Simulation summary

## Ca3Pt4Ga2 (C2/m)
r²SCAN results
heat of formation: -0.97 eV/atom

## CaF2-type NiSi2
r²SCAN results
a-axis lattice constant: 5.384 Å
experimental value: a = 5.4 Å (C1)

## hexagonal yttrium niobium nitride (YNbN2) (No. 194), (11-20) face, thickness t = 7.9 Å
LDA results
WF: 2.68 eV

## monoclinic copper zirconium selenide (Cu2ZrSe3) (No. 11)
PET-OMat-S+D3(BJ) (machine-learned potential) results
heat of formation: -0.68 eV/atom

## monoclinic Ga3Al5N7As (No. 8), neutral vacant N site (site 1 of 7), supercell size: 32 atoms
r2SCAN+D4 results
N(E) within ~0.4 eV of EF: 0.094 states/eV per atom

## monoclinic Cu2HfSe2Te (No. 12), (110) face, thickness t = 7.7 Å
HSE results
electron affinity: 3.90 eV

## monoclinic BaAl4SeS6 (No. 6), pair in the close arrangement
r²SCAN results
binding energy Eb of the defect pair (negative for attraction): 0.000 eV

## CaAu2Zn5 (Immm)
r²SCAN results
N(E) within ~0.4 eV of EF: 0.375 states/eV per atom

## Pt6Ni2Al, (001) film, about 8 Å thick (on the ordered crystal's own axes)
r²SCAN results
remark: doubtful
WF: 5.20 eV

## tetragonal intermetallic Nb2Rh9Zn (No. 123)
WC results
N(E) within ~0.4 eV of EF: 0.872 states/eV per atom

## WSTe (R3m), sheet, 2 layers
HISS results
remark: doubtful
electron affinity: 2.89 eV

## LaY2ScIn4 (R-3m), neutral In-on-Y antisite, 32-atom cell
r²SCAN results
remark: doubtful: the result may have an error that comes from the set-up or the analysis
average outward relaxation of the first-neighbor shell around the defect: -0.040 Å